Calculated properties

formula	case	theory	remark	result
tetragonal (P42/nmc) ZrO2 with Sr on 3.12% of the cation sites and compensating vacancies on 1.56% of the O sites	clamped to the polar phase's (001) plane at -3% biaxial strain, in its own lowest orientation, one quasi-random Zr31SrO63 cell	r2SCAN+rVV10	-	average transverse effective charge Z*T of Sr 2.66 e; average transverse effective charge Z*T of Zr 5.43 e; average transverse effective charge Z*T of O -2.71 e
polar orthorhombic (Pca21) HfO₂ with Sr on 3.12% of the cation sites and compensating vacancies on 1.56% of the O sites	(111) film, εxx = εyy = +3%, single SQS cell (Hf₃₁SrO₆₃)	r2SCAN+rVV10	-	average transverse effective charge Z*T of Sr 2.62 e; average transverse effective charge Z*T of Hf 5.17 e; average transverse effective charge Z*T of O -2.58 e
monoclinic (P21/c) Hf0.5Zr0.5O2 with Sr on 6.25% of the cation sites and compensating vacancies on 3.12% of the O sites	clamped to the polar phase's (111) plane at +2% biaxial strain, in its own lowest orientation, one quasi-random Hf15Zr15Sr2O62 cell	r2SCAN+rVV10	-	average transverse effective charge Z*T of Sr 2.68 e; average transverse effective charge Z*T of Hf 5.15 e; average transverse effective charge Z*T of Zr 5.20 e; average transverse effective charge Z*T of O -2.59 e
tetragonal (P42/nmc) HfO2 with Sr on 6.25% of the cation sites and compensating vacancies on 3.12% of the O sites, with the dopants filling adjacent cation planes in turn, normal to the polar phase's c axis	stress-free, Hf30Sr2O62 cell	r2SCAN+rVV10	the tetragonal cell is distorted, and is tetragonal only on average	average transverse effective charge Z*T of Sr 2.60 e; average transverse effective charge Z*T of Hf 5.20 e; average transverse effective charge Z*T of O -2.60 e
polar orthorhombic (Pca21) Hf₀.₅Zr₀.₅O₂ with Sr on 3.12% of the cation sites and compensating vacancies on 1.56% of the O sites	(111) film, εxx = εyy = +3%, single SQS cell (Zr₁₆Hf₁₅SrO₆₃)	r2SCAN+rVV10	-	average transverse effective charge Z*T of Sr 2.61 e; average transverse effective charge Z*T of Hf 5.22 e; average transverse effective charge Z*T of Zr 5.29 e; average transverse effective charge Z*T of O -2.63 e